First-principles data

A neutral Te monovacancy in α-MnTe (36-atom cell, Mn-rich) was studied in PBEsol (remark: doubtful: it includes the strain energy of another functional's geometry), where its defect formation energy equals 3.38 eV.
Within SevenNet-0 (machine-learned potential), YInGa2Al4O12 [R3] is found to have an average volume per atom of 10.4 Å³/atom.